First-principles data

Task: estimate the DD-RSH-CAM result for the point defect Mo_{Ge} in cristobalite-like germanium(IV) selenide (space group I-42d).
Answer: minimum Mo–Se interatomic distance in charge state +1 2.34 angstrom, displacement of Mo from the lattice site in charge state +1 0.02 angstrom, minimum Mo–Se interatomic distance in charge state 0 2.40 angstrom, displacement of Mo from the lattice site in charge state 0 0.01 angstrom, minimum Mo–Se interatomic distance in charge state -1 2.46 angstrom and displacement of Mo from the lattice site in charge state -1 0.29 angstrom

Q: What does r2SCAN give for an O atom (bonded to 2 In and 1 Ga; 3.89 Å from the defect) at an O vacancy (charge +2; the missing O was bonded to 2 In, 1 Ga and 1 Zn; nearest metals Ga at 1.7 Å, Zn at 2.1 Å, In at 2.4 Å, In at 2.5 Å and In at 3.5 Å) in amorphous In-Ga-Zn oxide (In:Ga:Zn = 2:3:1) (remark: not checked against measurements; a learned potential made the glass; includes a lasting rearrangement of the glass; without the cell's charged background, about 0.2 eV higher per unit of positive charge; with the core hole its sign may differ)?
A: The ΔEB(O 1s, initial state) with respect to the pristine-film O average is -0.61 eV and the O 1s binding energy shift in the initial-state approximation, relative to the same atom without the defect is -0.67 eV.

Task: estimate the PBE0-D3(BJ)/SMD//B3LYP-D4 with no outer waters result for the aqueous half-reaction [MoO2(OH)2(H2O)] + H⁺ + e⁻ ⇌ [MoO(OH)3(H2O)] (remark: the same calculation in ωB97M-V/SMD missed its lab check; the method's mean absolute error on like measurements is 0.38 V).
Answer: standard electrode potential vs SHE 0.06 V

Q: What does HSE06 on r²SCAN geometries give for a Ga atom (bonded to 4 O; 2.94 Å from the defect) at an O vacancy (charge 0; the missing O was bonded to 1 In, 2 Ga and 1 Zn; nearest metals Ga at 1.6 Å, In at 2.1 Å, Ga at 2.2 Å, Zn at 2.5 Å and Ga at 2.9 Å) in amorphous InGaZnO4 with a low mass density of 4.75 g cm⁻³ (remark: such values missed their lab check; a learned potential made the glass)?
A: The nuclear quadrupole coupling constant C_Q of ⁷¹Ga is -15.8 MHz.

Task: estimate the r²SCAN+rVV10 result for vacancy-compensated In-doped HfO2 (monoclinic, P21/c) with 6.25% In on cation sites and 1.56% vacancies on O sites (epitaxially strained to the (111) plane of the polar phase at +2% biaxial strain, in its own lowest-energy orientation, single Hf30In2O63 SQS).
Answer: density 10.264 g/cm3 and effective polar optical phonon frequency 337 cm-1

Q: What does ωB97X-D3(BJ) give for gaseous InH(OH)2⁻ (doublet, anion of: hydridodihydroxoindium)?
A: The zero-point vibrational energy (ZPVE) is 0.811 eV, the ω_min (harmonic) is 96 cm-1 and the highest harmonic frequency is 3896 cm-1.

Q: What does ωB97M-V//ωB97X-D3(BJ) give for the gas-phase dissociation NiCl2(OMe2)⁺ → NiCl2 + Me2O⁺ (remark: not checked against measurements; a ground state's spin is unsure; spin-contaminated)?
A: The reaction energy for dissociation at 0 K is 0.85 eV.

Q: What does r²SCAN+rVV10//rev-vdW-DF2 give for the reaction of Ti(N(CH3)2)2Cl2* with Al(CH3)2* to give Ti(N(CH3)2)2Cl* and Al(CH3)2Cl* on Al-terminated γ-TiAl(110) (remark: the same calculation in rev-vdW-DF2 missed its lab check; the slab's lower magnetic state isn't used)?
A: The ETS − EIS, with the reactants adsorbed separately as the initial state is 0.47 eV.